Relaxed structures from a DFT study of the gas-phase protolysis NiCl2 + H2O2 → Ni(OOH)Cl + HCl

They can include metastable forms and fragments. Learned potentials proposed many of the starting structures.

A free molecule (1 Cl, 1 H, 1 Ni and 2 O atoms, triplet), relaxed in ωB97X-D3(BJ):
5
pbc="F F F"
Ni -0.296 0.809 0.112
Cl -1.318 2.28 -0.962
O 0.77 -0.284 1.039
O 0.073 -1.245 0.204
H 0.771 -1.56 -0.393

The reactants' complex (2 Cl, 2 H, 1 Ni and 2 O atoms, triplet), relaxed in ωB97X-D3(BJ):
7
pbc="F F F"
Ni -0.847 -0.646 0.731
Cl -0.737 1.157 1.876
Cl -0.762 -2.706 0.258
O 0.107 0.044 -0.947
H 0.769 -0.616 -1.216
O 0.89 1.232 -0.792
H 0.579 1.535 0.09
